{"formula": "CsPCl6", "sg": "R-3m", "xc": "r2SCAN+rVV10", "electric field gradient Vzz at Cs [×10²¹ V/m²]": 2.99, "η of the EFG at Cs": 0.00, "absolute value of the nuclear quadrupole coupling constant of cesium [MHz]": 0.248, "maximum cesium nuclear quadrupole resonance (NQR) frequency [MHz]": 0.053, "electric field gradient Vzz at P [×10²¹ V/m²]": -0.02, "η of the EFG at P": 0.00}
{"formula": "ZrRh5Al4", "sg": "P4/mmm", "xc": "DFT-r2SCAN", "spectral width of the hyperbolic regime [eV]": 0.00, "mean imaginary part of the interband dielectric function from 800 to 2500 nm": 26}
{"formula": "yttrium monocarbide", "sg": "C2/m", "xc": "r2SCAN+rVV10", "yttrium 4d occupation number per atom": 1.9, "occupied Y 4d band center relative to the Fermi level [eV]": -2.48, "carbon 2p occupation number per atom": 3.2, "occupied C 2p band center relative to the Fermi level [eV]": -5.03}
{"formula": "C16H16Se2", "sg": "P21/c", "xc": "DFT-HSE06", "calculated smallest direct band-gap energy Eg,dir [eV]": 4.23, "calculated Eg^SOC [eV]": 4.22}
{"formula": "Ba2RuIrSi2", "sg": "P-4m2", "xc": "r2SCAN+rVV10", "plasma energy [eV]": 2.45, "root mean square (RMS) electron velocity on the Fermi surface [×10⁵ m/s]": 3.79, "product of electrical resistivity ρ and carrier mean free path λ [×10⁻¹⁶ Ω m²]": 32.4, "lowest plasma frequency ωp [eV]": 2.36, "maximum plasma energy ħω_p [eV]": 2.49, "figure of merit ρλ along the optimal transport axis [×10⁻¹⁶ Ω m²]": 31.5}
{"formula": "Rb2MoO3(SeO3)", "sg": "Pnma", "xc": "DFT-r2SCAN", "density-of-states mass of conduction electrons [m_0]": 3.4, "300 K effective density of conduction-band states NC [cm⁻³]": 1.6e+20, "energy distance from the lowest conduction band to the next [eV]": 0.00, "hole effective mass mp* [m_0]": 22, "mh* (DOS) [m_0]": 22, "effective density of states for holes at room temperature [cm⁻³]": 2.5e+21}
{"formula": "Pt2Te3", "sg": "R-3m", "xc": "r2SCAN+rVV10", "ε2 at 0.5 eV excluding the intraband (Drude) term": 67, "ε2 at 0.75 eV excluding the intraband (Drude) term": 59, "ε2 at 1 eV excluding the intraband (Drude) term": 59, "ε2 at 1.25 eV excluding the intraband (Drude) term": 44, "ε2 at 1.5 eV excluding the intraband (Drude) term": 34, "ε2 at 2 eV excluding the intraband (Drude) term": 28}
{"formula": "Ti2Pd2Cu3", "sg": "C2/m", "xc": "DFT-r2SCAN", "electronic DOS at the Fermi energy [per eV per atom]": 0.52}
{"formula": "KBiMo2O8", "sg": "P-3m1", "xc": "DFT-HSE06", "calculated smallest direct band-gap energy Eg,dir [eV]": 4.64, "calculated Eg^SOC [eV]": 4.02, "calculated minimum direct band gap with spin-orbit coupling [eV]": 4.02}
{"formula": "Ta5NbRu6", "sg": "Immm", "xc": "DFT-r2SCAN", "C44 [GPa]": 94.4, "C55 [GPa]": 113, "C66 [GPa]": 90.9}
{"formula": "MnSnS2", "sg": "R-3m", "xc": "DFT-r2SCAN", "manganese 3d occupation number per atom": 5.2, "occupied Mn 3d band center relative to the Fermi level [eV]": -3.77, "tin 5s occupation number per atom": 1.7, "occupied Sn 5s band center relative to the Fermi level [eV]": -6.49, "tin 5p occupation number per atom": 2.1, "sulfur 3p occupation number per atom": 4.7}
{"formula": "Mn3Ti3Sn2O16", "sg": "Cm", "xc": "r2SCAN+U", "tin 5p occupation number per atom": 0.8, "centre of gravity of the occupied Sn 5p states with respect to the top of the valence band [eV]": -4.14, "oxygen 2p occupation number per atom": 4.9, "centre of gravity of the occupied O 2p states with respect to the top of the valence band [eV]": -2.58}